Calculated properties

| Formula | Symmetry | Case | Method | Remark | Result | expt. |
|---|---|---|---|---|---|---|
| In2AlAs3 | Pm | - | MACE-MPA-0 (machine-learned potential) | - | G_Hill 24.13 GPa; Young's modulus (Voigt–Reuss–Hill average) 63.67 GPa; polycrystalline Poisson's ratio ν (Hill average) 0.319; theoretical Vickers hardness (Hv, empirical model) 3.643 GPa; speed of sound (longitudinal, polycrystalline) 4.323 km/s; isotropic aggregate VS 2.227 km/s | - |
| WNbGe2Si2 | P4mm | - | PET-MAD-S 1.6 (machine-learned potential) | - | G_Hill 147.2 GPa; Young's modulus (Voigt–Reuss–Hill average) 340.7 GPa; C11 297.2 GPa; C12 91.95 GPa; C13 78.42 GPa; C33 409.8 GPa | - |
| Mg2AsCl | R3m | - | PBEsol | doubtful | G_Hill 7.37 GPa; Young's modulus (Voigt–Reuss–Hill average) 20.39 GPa; C11 64.69 GPa; C12 45.73 GPa; C13 18.03 GPa; C33 24.51 GPa | - |
| Na3Cl2I | P-3m1 | - | PET-MAD-S 1.6 (machine-learned potential) | - | G_Hill 14.15 GPa; Young's modulus (Voigt–Reuss–Hill average) 35.51 GPa; C11 41.48 GPa; C12 13.84 GPa; C13 17.11 GPa; C33 37.87 GPa | - |
| LuTbTe2 | R-3m | - | PET-OMat-S (machine-learned potential) | - | G_Hill 22.17 GPa; Young's modulus (Voigt–Reuss–Hill average) 59.43 GPa; C11 89.75 GPa; C12 36.80 GPa; C13 57.91 GPa; C33 74.80 GPa | - |
| TlIn2P3 | I-4m2 | - | PET-OMat-S (machine-learned potential) | - | G_Hill 27.66 GPa; Young's modulus (Voigt–Reuss–Hill average) 70.83 GPa; C11 97.49 GPa; C12 22.34 GPa; C13 42.01 GPa; C33 75.71 GPa | - |
| TiFe3Co2 | Cmmm | - | EAM (force field) | - | G_Hill 61.29 GPa; Young's modulus (Voigt–Reuss–Hill average) 164.1 GPa | - |
| LaNi4Au | P-6m2 | - | MACE-MPA-0 (machine-learned potential) | - | G_Hill 47.65 GPa; Young's modulus (Voigt–Reuss–Hill average) 126.5 GPa; C11 167.6 GPa; C12 92.05 GPa; C13 90.68 GPa; C33 226.6 GPa | - |
| HfMoCo2Si2 | Pmn21 | - | MACE-MPA-0 (machine-learned potential) | - | G_Hill 99.10 GPa; Young's modulus (Voigt–Reuss–Hill average) 258.6 GPa; polycrystalline Poisson's ratio ν (Hill average) 0.304; speed of sound (longitudinal, polycrystalline) 6.150 km/s; isotropic aggregate VS 3.261 km/s; θD from elastic constants 457.7 K | - |
| Li6CoMnN4 | I222 | - | PET-OMat-S (machine-learned potential) | - | G_Hill 61.90 GPa; Young's modulus (Voigt–Reuss–Hill average) 151.5 GPa; polycrystalline Poisson's ratio ν (Hill average) 0.224; speed of sound (longitudinal, polycrystalline) 7.325 km/s; isotropic aggregate VS 4.370 km/s; θD from elastic constants 691.5 K | - |
| NbZrVN3 | Fmm2 | - | MACE-MPA-0 (machine-learned potential) | - | G_Hill 96.67 GPa; Young's modulus (Voigt–Reuss–Hill average) 259.6 GPa; Γ-point frequency of the computational cell's topmost phonon branch 614.3 cm⁻¹; polycrystalline Poisson's ratio ν (Hill average) 0.343; speed of sound (longitudinal, polycrystalline) 7.587 km/s; isotropic aggregate VS 3.711 km/s | - |
| ordered Cd0.2Mg0.8S0.2Se0.8 | Imm2 | - | PET-MAD-S 1.6 (machine-learned potential) | - | G_Hill 17.69 GPa; Young's modulus (Voigt–Reuss–Hill average) 47.43 GPa; polycrystalline Poisson's ratio ν (Hill average) 0.341; speed of sound (longitudinal, polycrystalline) 4.538 km/s; isotropic aggregate VS 2.232 km/s; θD from elastic constants 251.7 K | - |
| aluminum orthophosphate (AlPO4) | I-4 | - | MACE-MPA-0 (machine-learned potential) | - | G_Hill 23.54 GPa; Young's modulus (Voigt–Reuss–Hill average) 52.57 GPa; C11 74.70 GPa; C12 -27.58 GPa; C13 14.11 GPa; C33 62.31 GPa | AlPO4 (α-quartz type, P3121): shear modulus = 33.02 GPa (298 K, Hill average from single-crystal constants, ultrasonic pulse) |
| MgZnGeO4 | Imma | - | rigid-ion Morse (force field) | - | G_Hill 73.28 GPa; Young's modulus (Voigt–Reuss–Hill average) 192.3 GPa | - |
| NbIr3 | Pm-3m | at 7.5 gigapascals | PET-OMAD-S (machine-learned potential) | - | G_Hill 208.2 GPa; Young's modulus (Voigt–Reuss–Hill average) 517.7 GPa; C11 539.8 GPa; C12 234.6 GPa; C44 256.3 GPa; polycrystalline Poisson's ratio ν (Hill average) 0.243 | - |
| ordered Si0.1Ge0.9 | Imm2 | - | PET-OMat-S (machine-learned potential) | - | G_Hill 44.54 GPa; Young's modulus (Voigt–Reuss–Hill average) 106.3 GPa | - |